1. cubic molybdenum (#229), Iᵢ defect, ground-state configuration, I in 9-fold Mo coordination, matrix Mo forced out of lattice positions: DFT (r2SCAN) nearest I–Mo separation 2.35 Å, I offset from the closest perfect-lattice Mo position (a vacancy) 1.11 Å